DFT results

MnFe4Ni11 (Cm)
functional: GGA-PBE
min. Mn–1NN distance: 2.508 Å
longest Mn–X distance (X = first-shell neighbor): 2.573 Å